compound	system	functional	remark	result
HfCp(NMe2)3 adsorbed on bare RuO2(110)	adsorbed without dissociation, 0.85/nm²	r2SCAN+rVV10	the slab's magnetism is unchecked; the slab's magnetism is probably much exaggerated; at best metastable, as a reacted form is lower in r2SCAN+rVV10	shortest bond from adsorbate Hf to surface O 2.08 Å; shortest bond from adsorbate H to surface Ru 1.91 Å; largest change in Hf-N bond length on adsorption 0.328 Å; largest change in Hf-C bond length on adsorption 0.103 Å; largest change in C-H bond length on adsorption 0.062 Å
HfF4 adsorbed on amorphous SiO2 with 4.1 F per nm²	coverage 0.69 per nm², intact	r2SCAN+rVV10	one small patch, and a learned potential made the glass; the surface is metastable, as it has a lower form	shortest bond from adsorbate Hf to surface O 2.53 Å; largest change in Hf-F bond length on adsorption 0.044 Å
HfCp2Cl2 adsorbed on W(110), with half a layer of O in threefold hollows (2×1)	adsorbed without dissociation, 0.88/nm²	rev-vdW-DF2	-	shortest bond from adsorbate Hf to surface O 2.21 Å